Calculated properties

formula & symmetry & case & theory & remark & result \\
\hline
T-phase (P42/nmc) Hf0.5Zr0.5O2 (110) film with 6 layers of metal ions and vacuum on both sides & - & indexed on a 3.6 × 3.6 × 5.2 Å cell, Hf and Zr in alternate planes, bare & HSE06 on r2SCAN+rVV10 geometries & not checked against measurements; it may have no barrier to the lower form; only metastable & surface energy σ (mean of both faces) 1.81 J m⁻²; total energy relative to the bulk m-phase (P21/c) 618.8 meV per cation; absolute electrostatic potential energy difference between the vacuum regions on either side of the slab 0.01 eV \\
CoSi2 & Fm-3m & (331) surface, outer planes as cut: Si/Si/Co/Si at depths of 0.0/0.6/0.9/1.2 Å & r2SCAN+rVV10//rev-vdW-DF2 & not checked against measurements & surface energy σ (at mid-range chemical potentials) 2.37 J m⁻² \\
unsupported ultrathin film of alpha-phase Al2O3 (corundum, R-3c) consisting of 8 cation layers parallel to (01-12) & - & indexed on a 4.8 × 4.8 × 13.0 Å cell, with 1 NH3 taken up on each face per 24 Å² cell & LDA on r2SCAN+rVV10 geometries & not checked against measurements & surface energy σ (mean of both faces, relative to the crystal and free NH3 at 0 K) 0.84 J m⁻²; relative energy (bulk R-3c corundum plus free NH3 at 0 K taken as zero) 158.9 meV per cation; binding energy per adsorbed NH3 relative to the pristine film (negative for favorable binding) -1.815 eV \\
nickel monosilicide (NiSi) & Pnma, orthorhombic & (101)-oriented surface, outer planes as cut: Si/Si/Ni2/Ni at depths of 0.0/0.6/0.8/2.2 Å, axes: 5.2 × 3.4 × 5.6 Å & rev-vdW-DF2 & not checked against measurements & surface energy σ 2.00 J m⁻² \\
free-standing (100) film of 2 cation layers cut from body-centred tetragonal (P42/mnm) GaN & - & indexed on a 5.5 × 5.5 × 3.2 Å cell, bare & PBEsol on r2SCAN+rVV10 geometries & not checked against measurements & surface energy σ (mean of both faces) 1.07 J m⁻²; excess energy over wurtzite bulk (P63mc) 698.4 meV per cation; energy of the crystal that it was cut from relative to the bulk wurtzite (P63mc) phase 114.1 meV per cation; absolute electrostatic potential energy difference between the vacuum regions on either side of the slab 0.00 eV \\
a free-standing (011) film of 4 cation layers cut from polar orthorhombic (Pca21) HfO2 & - & polar axis c, with 1 × (OH⁻ added on the positive face and H⁺ added on the negative face) per 37 Å² cell & r2SCAN+rVV10 & not checked against measurements & surface energy σ (mean of both faces, relative to the crystal and free H2O at 0 K) 1.36 J m⁻²; total energy referenced to the bulk monoclinic (P21/c) crystal and isolated H2O molecules at T = 0 K 832.8 meV per cation; E_rel of the parent crystal (reference: bulk monoclinic P21/c) 44.8 meV per cation; ΔE_rxn per pair of charges added to the faces (clean-slab reference, H2O consumed, exothermic if negative) -3.549 eV \\
a free-standing (110) film of 6 cation layers cut from tetragonal (P42/nmc) ZrO2 & - & indexed on a 3.6 × 3.6 × 5.2 Å cell, with 1 H2O taken up on each face per 26 Å² cell & HSE06 on r2SCAN+rVV10 geometries & the same calculation in r2SCAN+rVV10 missed its lab check; it may have no barrier to the lower form; only metastable & surface energy σ (mean of both faces, relative to the crystal and free H2O at 0 K) 0.78 J m⁻²; binding energy per adsorbed H2O relative to the pristine film (negative for favorable binding) -1.658 eV \\
a free-standing (-201) film of 6 cation layers cut from β (C2/m) Ga2O3 & - & indexed on a 12.2 × 3.0 × 5.8 Å cell, 2×1 cell, with 6 H2O taken up on each face per 45 Å² cell & PBEsol on r2SCAN+rVV10 geometries & the same calculation in r2SCAN+rVV10 missed its lab check & surface energy σ (mean of both faces, relative to the crystal and free H2O at 0 K) -1.27 J m⁻²; binding energy per adsorbed H2O relative to the pristine film (negative for favorable binding) -1.018 eV \\
niobium trialuminide (NbAl3) & I4/mmm, tetragonal & (101)-oriented surface, outer planes as cut: Al/Al/Al/Nb at depths of 0.0/0.9/1.8/2.6 Å, axes: 3.8 × 3.8 × 8.6 Å & optB88-vdW//rev-vdW-DF2 & not checked against measurements & surface energy σ (at mid-range chemical potentials) 1.80 J m⁻² \\
freestanding rutile-type TiO2 (P42/mnm) nanosheet with (001) faces and a thickness of 10 cation layers & - & 2×2 cell, with 2 × (O replaced by 2 F) on each face per 84 Å² cell & PBEsol on r2SCAN+rVV10 geometries & not checked against measurements & surface energy σ (mean of both faces, relative to the crystal and free HF and H2O at 0 K) 0.52 J m⁻²; surface reaction energy for HF on the bare film, per O swapped for 2 F with H2O eliminated (negative if downhill) -2.067 eV; absolute electrostatic potential energy difference between the vacuum regions on either side of the slab 0.00 eV \\
Al3Ta & I4/mmm & (213) surface, outer planes as cut: Ta/Al/Al/Al at depths of 0.0/0.4/0.7/1.1 Å, axes: 3.8 × 3.8 × 8.6 Å & r2SCAN+rVV10//rev-vdW-DF2 & not checked against measurements & surface energy σ (at mid-range chemical potentials) 2.92 J m⁻² \\
nickel monoaluminide (NiAl) & Pm-3m, cubic & crystal surface cut parallel to the (5 -1 1) plane, unreconstructed, vicinal to Al-ended (100), third lowest-energy edge termination in PBEsol at midway chemical potentials, whose least coordinated atom is Al with 4 neighbours, with 1 more Al atom per period than the crystal and its terraces would have & r2SCAN+rVV10 on rescaled PBEsol geometries & not checked against measurements; run without spin, though a magnetic state lies lower & surface energy σ (chemical potentials midway between the pure elements' limits) 2.79 J m⁻² \\